First-principles data

Sn2Co in I4/mcm, #140, +1.2% uniaxial strain along [100] / r²SCAN / lowest zone-center optical phonon frequency (negative if imaginary) 98.30 cm⁻¹